With a dielectric-dependent hybrid+SOC, we obtain for the interface of AgNbO<sub>3</sub> with CaZrO<sub>3</sub> grown on CaZrO<sub>3</sub>(001) (remark: this method failed a lab check: barrier for electrons) a conduction-band offset (CaZrO<sub>3</sub> minus AgNbO<sub>3</sub>) of 2.616 eV.
With HSE06+SOC, we obtain for the interface of Ge with Si<sub>0.90625</sub>Sn<sub>0.09375</sub> grown on Si(001) a conduction-band offset (Si<sub>0.90625</sub>Sn<sub>0.09375</sub> minus Ge) of -0.429 eV, a calculated bandgap of Ge of 0.455 eV and a calculated bandgap of Si<sub>0.90625</sub>Sn<sub>0.09375</sub> of 0.693 eV.
With a dielectric-dependent hybrid+SOC, we obtain for the interface of SrHfO<sub>3</sub> with YLuO<sub>3</sub> grown on Sr<sub>0.5</sub>Pb<sub>0.5</sub>Zr<sub>0.75</sub>Ge<sub>0.25</sub>O<sub>3</sub>(001) (remark: this method failed a lab check: barrier for electrons) a conduction-band offset (YLuO<sub>3</sub> minus SrHfO<sub>3</sub>) of 0.899 eV.
With HSE06+SOC, we obtain for the interface of In<sub>0.25</sub>Ga<sub>0.75</sub>P with In<sub>0.1875</sub>Ga<sub>0.8125</sub>As grown on GaAs(001) a conduction-band offset (In<sub>0.1875</sub>Ga<sub>0.8125</sub>As minus In<sub>0.25</sub>Ga<sub>0.75</sub>P) of -0.434 eV, a valence-band offset (In<sub>0.25</sub>Ga<sub>0.75</sub>P minus In<sub>0.1875</sub>Ga<sub>0.8125</sub>As) of -0.450 eV, a calculated bandgap of In<sub>0.25</sub>Ga<sub>0.75</sub>P of 1.919 eV and a calculated bandgap of In<sub>0.1875</sub>Ga<sub>0.8125</sub>As of 1.035 eV.
With HSE06+SOC, we obtain for In0.9375Ga0.0625As/In0.125Ga0.875Sb on Al0.9375Ga0.0625Sb(110) a conduction-band offset (In<sub>0.125</sub>Ga<sub>0.875</sub>Sb minus In<sub>0.9375</sub>Ga<sub>0.0625</sub>As) of 0.863 eV, a valence-band offset (In<sub>0.9375</sub>Ga<sub>0.0625</sub>As minus In<sub>0.125</sub>Ga<sub>0.875</sub>Sb) of -0.546 eV, a calculated bandgap of In<sub>0.9375</sub>Ga<sub>0.0625</sub>As of 0.099 eV and a calculated bandgap of In<sub>0.125</sub>Ga<sub>0.875</sub>Sb of 0.416 eV.
With HSE06+SOC, we obtain for the interface of MgSe with Hg<sub>0.25</sub>Cd<sub>0.75</sub>S<sub>0.875</sub>Te<sub>0.125</sub> grown on InP(001) a conduction-band offset (Hg<sub>0.25</sub>Cd<sub>0.75</sub>S<sub>0.875</sub>Te<sub>0.125</sub> minus MgSe) of -1.491 eV, a valence-band offset (MgSe minus Hg<sub>0.25</sub>Cd<sub>0.75</sub>S<sub>0.875</sub>Te<sub>0.125</sub>) of -0.824 eV, a calculated bandgap of MgSe of 3.524 eV and a calculated bandgap of Hg<sub>0.25</sub>Cd<sub>0.75</sub>S<sub>0.875</sub>Te<sub>0.125</sub> of 1.208 eV.
Calculations on Al0.3125Ga0.6875N/Al0.75Ga0.25N on AlN(0001) with HSE06+SOC yield a conduction-band offset (Al<sub>0.75</sub>Ga<sub>0.25</sub>N minus Al<sub>0.3125</sub>Ga<sub>0.6875</sub>N) of 0.588 eV, a calculated bandgap of Al<sub>0.3125</sub>Ga<sub>0.6875</sub>N of 3.965 eV and a calculated bandgap of Al<sub>0.75</sub>Ga<sub>0.25</sub>N of 5.042 eV.
Calculations on the interface of In<sub>0.125</sub>Al<sub>0.875</sub>P with GaP grown on GaAs<sub>0.3125</sub>P<sub>0.6875</sub>(001) with HSE06+SOC yield a conduction-band offset (GaP minus In<sub>0.125</sub>Al<sub>0.875</sub>P) of 0.347 eV, a valence-band offset (In<sub>0.125</sub>Al<sub>0.875</sub>P minus GaP) of -0.521 eV, a calculated bandgap of In<sub>0.125</sub>Al<sub>0.875</sub>P of 2.208 eV and a calculated bandgap of GaP of 2.034 eV.
Calculations on the interface of Al<sub>0.4375</sub>Ga<sub>0.5625</sub>As with Al<sub>0.3125</sub>Ga<sub>0.6875</sub>As grown on GaAs(001) with HSE06+SOC yield a conduction-band offset (Al<sub>0.3125</sub>Ga<sub>0.6875</sub>As minus Al<sub>0.4375</sub>Ga<sub>0.5625</sub>As) of -0.124 eV, a valence-band offset (Al<sub>0.4375</sub>Ga<sub>0.5625</sub>As minus Al<sub>0.3125</sub>Ga<sub>0.6875</sub>As) of -0.073 eV, a calculated bandgap of Al<sub>0.4375</sub>Ga<sub>0.5625</sub>As of 1.916 eV and a calculated bandgap of Al<sub>0.3125</sub>Ga<sub>0.6875</sub>As of 1.718 eV.
Calculations on the interface of InAs<sub>0.1875</sub>Sb<sub>0.8125</sub> with InAs<sub>0.3125</sub>Sb<sub>0.6875</sub> grown on In<sub>0.8125</sub>Al<sub>0.1875</sub>Sb(001) with HSE06+SOC (remark: a layer has next to no gap) yield a conduction-band offset (InAs<sub>0.3125</sub>Sb<sub>0.6875</sub> minus InAs<sub>0.1875</sub>Sb<sub>0.8125</sub>) of -0.122 eV, a valence-band offset (InAs<sub>0.1875</sub>Sb<sub>0.8125</sub> minus InAs<sub>0.3125</sub>Sb<sub>0.6875</sub>) of 0.015 eV, a calculated bandgap of InAs<sub>0.1875</sub>Sb<sub>0.8125</sub> of -0.038 eV and a calculated bandgap of InAs<sub>0.3125</sub>Sb<sub>0.6875</sub> of -0.145 eV.
With HSE06+SOC, we obtain for the interface of In<sub>0.9375</sub>Al<sub>0.0625</sub>Sb with InAs<sub>0.1875</sub>Sb<sub>0.8125</sub> grown on In<sub>0.8125</sub>Al<sub>0.1875</sub>Sb(001) (remark: a layer has next to no gap) a conduction-band offset (InAs<sub>0.1875</sub>Sb<sub>0.8125</sub> minus In<sub>0.9375</sub>Al<sub>0.0625</sub>Sb) of -0.306 eV, a valence-band offset (In<sub>0.9375</sub>Al<sub>0.0625</sub>Sb minus InAs<sub>0.1875</sub>Sb<sub>0.8125</sub>) of 0.059 eV, a calculated bandgap of In<sub>0.9375</sub>Al<sub>0.0625</sub>Sb of 0.209 eV and a calculated bandgap of InAs<sub>0.1875</sub>Sb<sub>0.8125</sub> of -0.038 eV.
Calculations on the interface of GaAs<sub>0.5</sub>P<sub>0.5</sub> with In<sub>0.1875</sub>Ga<sub>0.8125</sub>As grown on GaAs(001) with HSE06+SOC yield a conduction-band offset (In<sub>0.1875</sub>Ga<sub>0.8125</sub>As minus GaAs<sub>0.5</sub>P<sub>0.5</sub>) of -0.476 eV, a valence-band offset (GaAs<sub>0.5</sub>P<sub>0.5</sub> minus In<sub>0.1875</sub>Ga<sub>0.8125</sub>As) of -0.224 eV, a calculated bandgap of GaAs<sub>0.5</sub>P<sub>0.5</sub> of 1.734 eV and a calculated bandgap of In<sub>0.1875</sub>Ga<sub>0.8125</sub>As of 1.035 eV.
With HSE06+SOC, we obtain for the interface of Al<sub>0.25</sub>Ga<sub>0.75</sub>Sb with In<sub>0.625</sub>Al<sub>0.375</sub>As<sub>0.8125</sub>Sb<sub>0.1875</sub> grown on GaSb(001) a conduction-band offset (In<sub>0.625</sub>Al<sub>0.375</sub>As<sub>0.8125</sub>Sb<sub>0.1875</sub> minus Al<sub>0.25</sub>Ga<sub>0.75</sub>Sb) of -0.620 eV, a valence-band offset (Al<sub>0.25</sub>Ga<sub>0.75</sub>Sb minus In<sub>0.625</sub>Al<sub>0.375</sub>As<sub>0.8125</sub>Sb<sub>0.1875</sub>) of 0.451 eV, a calculated bandgap of Al<sub>0.25</sub>Ga<sub>0.75</sub>Sb of 0.880 eV and a calculated bandgap of In<sub>0.625</sub>Al<sub>0.375</sub>As<sub>0.8125</sub>Sb<sub>0.1875</sub> of 0.711 eV.
With HSE06+SOC, we obtain for the interface of Zn<sub>0.9375</sub>Cd<sub>0.0625</sub>Te with Zn<sub>0.875</sub>Mg<sub>0.125</sub>Te grown on Zn<sub>0.875</sub>Mg<sub>0.125</sub>Te(001) a conduction-band offset (Zn<sub>0.875</sub>Mg<sub>0.125</sub>Te minus Zn<sub>0.9375</sub>Cd<sub>0.0625</sub>Te) of 0.018 eV, a valence-band offset (Zn<sub>0.9375</sub>Cd<sub>0.0625</sub>Te minus Zn<sub>0.875</sub>Mg<sub>0.125</sub>Te) of 0.108 eV, a calculated bandgap of Zn<sub>0.9375</sub>Cd<sub>0.0625</sub>Te of 1.888 eV and a calculated bandgap of Zn<sub>0.875</sub>Mg<sub>0.125</sub>Te of 2.013 eV.
With HSE06+SOC, we obtain for the interface of AlAs<sub>0.5</sub>Sb<sub>0.5</sub> with In<sub>0.1875</sub>Ga<sub>0.8125</sub>As<sub>0.5</sub>Sb<sub>0.5</sub> grown on InP(110) a conduction-band offset (In<sub>0.1875</sub>Ga<sub>0.8125</sub>As<sub>0.5</sub>Sb<sub>0.5</sub> minus AlAs<sub>0.5</sub>Sb<sub>0.5</sub>) of -0.395 eV, a valence-band offset (AlAs<sub>0.5</sub>Sb<sub>0.5</sub> minus In<sub>0.1875</sub>Ga<sub>0.8125</sub>As<sub>0.5</sub>Sb<sub>0.5</sub>) of -0.516 eV, a calculated bandgap of AlAs<sub>0.5</sub>Sb<sub>0.5</sub> of 1.520 eV and a calculated bandgap of In<sub>0.1875</sub>Ga<sub>0.8125</sub>As<sub>0.5</sub>Sb<sub>0.5</sub> of 0.609 eV.
With HSE06+SOC, we obtain for the interface of Zn<sub>0.0625</sub>Cd<sub>0.9375</sub>S<sub>0.0625</sub>Te<sub>0.9375</sub> with CdSe<sub>0.1875</sub>Te<sub>0.8125</sub> grown on CdTe(001) a conduction-band offset (CdSe<sub>0.1875</sub>Te<sub>0.8125</sub> minus Zn<sub>0.0625</sub>Cd<sub>0.9375</sub>S<sub>0.0625</sub>Te<sub>0.9375</sub>) of -0.113 eV, a valence-band offset (Zn<sub>0.0625</sub>Cd<sub>0.9375</sub>S<sub>0.0625</sub>Te<sub>0.9375</sub> minus CdSe<sub>0.1875</sub>Te<sub>0.8125</sub>) of 0.049 eV, a calculated bandgap of Zn<sub>0.0625</sub>Cd<sub>0.9375</sub>S<sub>0.0625</sub>Te<sub>0.9375</sub> of 1.193 eV and a calculated bandgap of CdSe<sub>0.1875</sub>Te<sub>0.8125</sub> of 1.128 eV.
With HSE06+SOC, we obtain for the interface of In<sub>0.1875</sub>Al<sub>0.5625</sub>Ga<sub>0.25</sub>N with GaN grown on GaN(0001) a conduction-band offset (GaN minus In<sub>0.1875</sub>Al<sub>0.5625</sub>Ga<sub>0.25</sub>N) of -0.108 eV, a calculated bandgap of In<sub>0.1875</sub>Al<sub>0.5625</sub>Ga<sub>0.25</sub>N of 3.516 eV and a calculated bandgap of GaN of 3.223 eV.
Calculations on the interface of ZnTe with Cd<sub>0.5625</sub>Mg<sub>0.4375</sub>Se grown on ZnTe(001) with HSE06+SOC yield a conduction-band offset (Cd<sub>0.5625</sub>Mg<sub>0.4375</sub>Se minus ZnTe) of -0.942 eV, a valence-band offset (ZnTe minus Cd<sub>0.5625</sub>Mg<sub>0.4375</sub>Se) of 1.137 eV, a calculated bandgap of ZnTe of 1.989 eV and a calculated bandgap of Cd<sub>0.5625</sub>Mg<sub>0.4375</sub>Se of 2.183 eV.
Calculations on ZnS0.4375Te0.5625/Zn0.5Cd0.5S on ZnSe(001) with HSE06+SOC yield a conduction-band offset (Zn<sub>0.5</sub>Cd<sub>0.5</sub>S minus ZnS<sub>0.4375</sub>Te<sub>0.5625</sub>) of -0.699 eV, a valence-band offset (ZnS<sub>0.4375</sub>Te<sub>0.5625</sub> minus Zn<sub>0.5</sub>Cd<sub>0.5</sub>S) of 1.291 eV, a calculated bandgap of ZnS<sub>0.4375</sub>Te<sub>0.5625</sub> of 1.977 eV and a calculated bandgap of Zn<sub>0.5</sub>Cd<sub>0.5</sub>S of 2.570 eV.
With HSE06+SOC, we obtain for the interface of AlP with AlAs grown on AlP(001) a conduction-band offset (AlAs minus AlP) of 0.125 eV, a valence-band offset (AlP minus AlAs) of -0.709 eV, a calculated bandgap of AlP of 2.250 eV and a calculated bandgap of AlAs of 1.666 eV.
With HSE06+SOC, we obtain for the interface of AlAs<sub>0.8125</sub>P<sub>0.1875</sub> with In<sub>0.0625</sub>Al<sub>0.9375</sub>As<sub>0.5</sub>P<sub>0.5</sub> grown on GaAs(001) a conduction-band offset (In<sub>0.0625</sub>Al<sub>0.9375</sub>As<sub>0.5</sub>P<sub>0.5</sub> minus AlAs<sub>0.8125</sub>P<sub>0.1875</sub>) of -0.079 eV, a valence-band offset (AlAs<sub>0.8125</sub>P<sub>0.1875</sub> minus In<sub>0.0625</sub>Al<sub>0.9375</sub>As<sub>0.5</sub>P<sub>0.5</sub>) of 0.081 eV, a calculated bandgap of AlAs<sub>0.8125</sub>P<sub>0.1875</sub> of 1.959 eV and a calculated bandgap of In<sub>0.0625</sub>Al<sub>0.9375</sub>As<sub>0.5</sub>P<sub>0.5</sub> of 1.961 eV.
Calculations on the interface of In<sub>0.0625</sub>Al<sub>0.9375</sub>As<sub>0.875</sub>P<sub>0.125</sub> with GaAs grown on Al<sub>0.125</sub>Ga<sub>0.875</sub>As(001) with HSE06+SOC yield a conduction-band offset (GaAs minus In<sub>0.0625</sub>Al<sub>0.9375</sub>As<sub>0.875</sub>P<sub>0.125</sub>) of -0.102 eV, a valence-band offset (In<sub>0.0625</sub>Al<sub>0.9375</sub>As<sub>0.875</sub>P<sub>0.125</sub> minus GaAs) of -0.570 eV, a calculated bandgap of In<sub>0.0625</sub>Al<sub>0.9375</sub>As<sub>0.875</sub>P<sub>0.125</sub> of 1.972 eV and a calculated bandgap of GaAs of 1.300 eV.
With HSE06+SOC, we obtain for the interface of CdS<sub>0.8125</sub>Se<sub>0.1875</sub> with MgSe grown on InP(001) a conduction-band offset (MgSe minus CdS<sub>0.8125</sub>Se<sub>0.1875</sub>) of 1.234 eV, a valence-band offset (CdS<sub>0.8125</sub>Se<sub>0.1875</sub> minus MgSe) of 0.384 eV, a calculated bandgap of CdS<sub>0.8125</sub>Se<sub>0.1875</sub> of 1.905 eV and a calculated bandgap of MgSe of 3.524 eV.
With a dielectric-dependent hybrid+SOC, we obtain for CaHf0.25Ti0.75O3/CaZr0.75Sn0.25O3 on SrTiO3(001) (remark: this method failed a lab check: barrier for electrons) a conduction-band offset (CaZr<sub>0.75</sub>Sn<sub>0.25</sub>O<sub>3</sub> minus CaHf<sub>0.25</sub>Ti<sub>0.75</sub>O<sub>3</sub>) of 2.093 eV.
With HSE06+SOC, we obtain for Zn0.25Cd0.5Mg0.25Se/MgS0.375Se0.625 on InP(001) a conduction-band offset (MgS<sub>0.375</sub>Se<sub>0.625</sub> minus Zn<sub>0.25</sub>Cd<sub>0.5</sub>Mg<sub>0.25</sub>Se) of 0.886 eV, a valence-band offset (Zn<sub>0.25</sub>Cd<sub>0.5</sub>Mg<sub>0.25</sub>Se minus MgS<sub>0.375</sub>Se<sub>0.625</sub>) of 0.789 eV, a calculated bandgap of Zn<sub>0.25</sub>Cd<sub>0.5</sub>Mg<sub>0.25</sub>Se of 2.011 eV and a calculated bandgap of MgS<sub>0.375</sub>Se<sub>0.625</sub> of 3.686 eV.
Calculations on Ba0.5Ca0.5HfO3/BaZr0.75Ti0.25O3 on BaZr0.75Ti0.25O3(001) with a dielectric-dependent hybrid+SOC (remark: this method failed a lab check: barrier for electrons) yield a conduction-band offset (BaZr<sub>0.75</sub>Ti<sub>0.25</sub>O<sub>3</sub> minus Ba<sub>0.5</sub>Ca<sub>0.5</sub>HfO<sub>3</sub>) of -1.484 eV.
Calculations on the interface of GaAs with In<sub>0.0625</sub>Al<sub>0.25</sub>Ga<sub>0.6875</sub>As grown on GaAs(001) with HSE06+SOC yield a conduction-band offset (In<sub>0.0625</sub>Al<sub>0.25</sub>Ga<sub>0.6875</sub>As minus GaAs) of 0.134 eV, a valence-band offset (GaAs minus In<sub>0.0625</sub>Al<sub>0.25</sub>Ga<sub>0.6875</sub>As) of 0.109 eV, a calculated bandgap of GaAs of 1.304 eV and a calculated bandgap of In<sub>0.0625</sub>Al<sub>0.25</sub>Ga<sub>0.6875</sub>As of 1.548 eV.
Calculations on the interface of GaAs<sub>0.375</sub>Sb<sub>0.625</sub> with In<sub>0.25</sub>Al<sub>0.75</sub>As<sub>0.6875</sub>Sb<sub>0.3125</sub> grown on InAs<sub>0.125</sub>P<sub>0.875</sub>(001) with HSE06+SOC yield a conduction-band offset (In<sub>0.25</sub>Al<sub>0.75</sub>As<sub>0.6875</sub>Sb<sub>0.3125</sub> minus GaAs<sub>0.375</sub>Sb<sub>0.625</sub>) of 0.385 eV, a valence-band offset (GaAs<sub>0.375</sub>Sb<sub>0.625</sub> minus In<sub>0.25</sub>Al<sub>0.75</sub>As<sub>0.6875</sub>Sb<sub>0.3125</sub>) of 0.545 eV, a calculated bandgap of GaAs<sub>0.375</sub>Sb<sub>0.625</sub> of 0.632 eV and a calculated bandgap of In<sub>0.25</sub>Al<sub>0.75</sub>As<sub>0.6875</sub>Sb<sub>0.3125</sub> of 1.562 eV.
Calculations on the interface of Hg<sub>0.0625</sub>Mg<sub>0.9375</sub>Se with Zn<sub>0.625</sub>Mg<sub>0.375</sub>S<sub>0.25</sub>Te<sub>0.75</sub> grown on ZnTe(001) with HSE06+SOC yield a conduction-band offset (Zn<sub>0.625</sub>Mg<sub>0.375</sub>S<sub>0.25</sub>Te<sub>0.75</sub> minus Hg<sub>0.0625</sub>Mg<sub>0.9375</sub>Se) of 0.332 eV, a valence-band offset (Hg<sub>0.0625</sub>Mg<sub>0.9375</sub>Se minus Zn<sub>0.625</sub>Mg<sub>0.375</sub>S<sub>0.25</sub>Te<sub>0.75</sub>) of -1.122 eV, a calculated bandgap of Hg<sub>0.0625</sub>Mg<sub>0.9375</sub>Se of 2.847 eV and a calculated bandgap of Zn<sub>0.625</sub>Mg<sub>0.375</sub>S<sub>0.25</sub>Te<sub>0.75</sub> of 2.057 eV.
Calculations on In0.4375Al0.3125Ga0.25P/In0.25Al0.75P on GaAs(001) with HSE06+SOC yield a conduction-band offset (In<sub>0.25</sub>Al<sub>0.75</sub>P minus In<sub>0.4375</sub>Al<sub>0.3125</sub>Ga<sub>0.25</sub>P) of -0.269 eV, a valence-band offset (In<sub>0.4375</sub>Al<sub>0.3125</sub>Ga<sub>0.25</sub>P minus In<sub>0.25</sub>Al<sub>0.75</sub>P) of 0.171 eV, a calculated bandgap of In<sub>0.4375</sub>Al<sub>0.3125</sub>Ga<sub>0.25</sub>P of 2.147 eV and a calculated bandgap of In<sub>0.25</sub>Al<sub>0.75</sub>P of 2.049 eV.
With HSE06+SOC, we obtain for AlAs0.4375Sb0.5625/In0.6875Ga0.3125As on InP(110) a conduction-band offset (In<sub>0.6875</sub>Ga<sub>0.3125</sub>As minus AlAs<sub>0.4375</sub>Sb<sub>0.5625</sub>) of -0.882 eV, a valence-band offset (AlAs<sub>0.4375</sub>Sb<sub>0.5625</sub> minus In<sub>0.6875</sub>Ga<sub>0.3125</sub>As) of -0.017 eV, a calculated bandgap of AlAs<sub>0.4375</sub>Sb<sub>0.5625</sub> of 1.399 eV and a calculated bandgap of In<sub>0.6875</sub>Ga<sub>0.3125</sub>As of 0.500 eV.
With HSE06+SOC, we obtain for the interface of AlAs<sub>0.4375</sub>Sb<sub>0.5625</sub> with GaAs<sub>0.25</sub>Sb<sub>0.75</sub> grown on GaSb(001) a conduction-band offset (GaAs<sub>0.25</sub>Sb<sub>0.75</sub> minus AlAs<sub>0.4375</sub>Sb<sub>0.5625</sub>) of -0.429 eV, a valence-band offset (AlAs<sub>0.4375</sub>Sb<sub>0.5625</sub> minus GaAs<sub>0.25</sub>Sb<sub>0.75</sub>) of -0.549 eV, a calculated bandgap of AlAs<sub>0.4375</sub>Sb<sub>0.5625</sub> of 1.303 eV and a calculated bandgap of GaAs<sub>0.25</sub>Sb<sub>0.75</sub> of 0.325 eV.